Compound & Symmetry & Functional & Result \\
\hline
Ga$_{5}$Pt$_{3}$Ba & Cmcm, orthorhombic & r²SCAN & plasma frequency ω$_{p}$ 4.24 eV; RMS Fermi velocity 6.12 ×10⁵ m/s; interconnect figure of merit ρλ 18.4 ×10⁻¹⁶ Ω m²; minimum plasma frequency 2.40 eV; largest principal value of ω$_{p}$ 5.76 eV; ρλ along the most favorable axis 10.8 ×10⁻¹⁶ Ω m² \\
Ag$_{3}$PtSr$_{4}$ & Pmm2, orthorhombic & r²SCAN & plasma frequency ω$_{p}$ 3.76 eV; RMS Fermi velocity 5.77 ×10⁵ m/s; interconnect figure of merit ρλ 21.3 ×10⁻¹⁶ Ω m²; minimum plasma frequency 2.93 eV; largest principal value of ω$_{p}$ 4.65 eV; ρλ along the most favorable axis 14.5 ×10⁻¹⁶ Ω m² \\
Pd3Au7 & C2/m & r²SCAN & plasma frequency ω$_{p}$ 6.29 eV; RMS Fermi velocity 9.56 ×10⁵ m/s; interconnect figure of merit ρλ 12.3 ×10⁻¹⁶ Ω m²; minimum plasma frequency 6.00 eV; largest principal value of ω$_{p}$ 6.79 eV; ρλ along the most favorable axis 10.5 ×10⁻¹⁶ Ω m² \\
EuCd2As2 & P-3m1 & r²SCAN+rVV10 & plasma frequency ω$_{p}$ 0.63 eV; RMS Fermi velocity 3.24 ×10⁵ m/s; interconnect figure of merit ρλ 475 ×10⁻¹⁶ Ω m²; minimum plasma frequency 0.27 eV; largest principal value of ω$_{p}$ 0.75 eV; ρλ along the most favorable axis 361 ×10⁻¹⁶ Ω m² \\
LaAgPb & P63mc & r²SCAN & plasma frequency ω$_{p}$ 0.96 eV; RMS Fermi velocity 3.52 ×10⁵ m/s; interconnect figure of merit ρλ 247 ×10⁻¹⁶ Ω m²; minimum plasma frequency 0.62 eV; largest principal value of ω$_{p}$ 1.09 eV; ρλ along the most favorable axis 208 ×10⁻¹⁶ Ω m² \\
Sr5Al & C2/m & r²SCAN & plasma frequency ω$_{p}$ 1.88 eV; RMS Fermi velocity 2.91 ×10⁵ m/s; interconnect figure of merit ρλ 48.8 ×10⁻¹⁶ Ω m²; minimum plasma frequency 1.12 eV; largest principal value of ω$_{p}$ 2.60 eV; ρλ along the most favorable axis 33.0 ×10⁻¹⁶ Ω m² \\
PrLiGe & P$\bar{6}$2m, hexagonal & r²SCAN & plasma frequency ω$_{p}$ 0.53 eV; RMS Fermi velocity 4.11 ×10⁵ m/s; interconnect figure of merit ρλ 843 ×10⁻¹⁶ Ω m²; minimum plasma frequency 0.34 eV; largest principal value of ω$_{p}$ 0.78 eV; ρλ along the most favorable axis 445 ×10⁻¹⁶ Ω m² \\
Ni$_{3}$MnZr$_{2}$ & P6$_{3}$/mmc, hexagonal & r²SCAN & plasma frequency ω$_{p}$ 1.97 eV; RMS Fermi velocity 1.55 ×10⁵ m/s; interconnect figure of merit ρλ 21.9 ×10⁻¹⁶ Ω m²; minimum plasma frequency 1.92 eV; largest principal value of ω$_{p}$ 2.06 eV; ρλ along the most favorable axis 19.7 ×10⁻¹⁶ Ω m² \\
CoZrGe & P$\bar{6}$2m, hexagonal & r²SCAN & plasma frequency ω$_{p}$ 1.73 eV; RMS Fermi velocity 2.04 ×10⁵ m/s; interconnect figure of merit ρλ 41.8 ×10⁻¹⁶ Ω m²; minimum plasma frequency 1.47 eV; largest principal value of ω$_{p}$ 2.16 eV; ρλ along the most favorable axis 25.2 ×10⁻¹⁶ Ω m² \\
ScFe10Si2 & Immm & r²SCAN & plasma frequency ω$_{p}$ 3.53 eV; RMS Fermi velocity 3.32 ×10⁵ m/s; interconnect figure of merit ρλ 14.9 ×10⁻¹⁶ Ω m²; minimum plasma frequency 3.19 eV; largest principal value of ω$_{p}$ 3.70 eV; ρλ along the most favorable axis 13.6 ×10⁻¹⁶ Ω m² \\
In4Sn4Bi3 & P-1 & r²SCAN+rVV10 & plasma frequency ω$_{p}$ 7.22 eV; RMS Fermi velocity 10.8 ×10⁵ m/s; interconnect figure of merit ρλ 10.8 ×10⁻¹⁶ Ω m²; minimum plasma frequency 7.02 eV; largest principal value of ω$_{p}$ 7.50 eV; ρλ along the most favorable axis 9.82 ×10⁻¹⁶ Ω m² \\
Cu3Au-type Mn$_{3}$Sb & - & r²SCAN & plasma frequency ω$_{p}$ 3.71 eV; RMS Fermi velocity 3.44 ×10⁵ m/s; interconnect figure of merit ρλ 13.8 ×10⁻¹⁶ Ω m²; charge-current spin polarization P$_{j}$ -2 % \\